Computed values

At the r2SCAN+rVV10 level, Au7Be4AgO16 [No. 12] shows a calculated density of 8.77 g/cm3, an E_hull (compound itself excluded from the hull) of 22 meV atom⁻¹ and a cohesive energy of the solid of 4.23 eV atom⁻¹.

According to r2SCANh, InBe8Mg7S16 [No. 81] has a net spin moment of 0.0 μ_B/atom.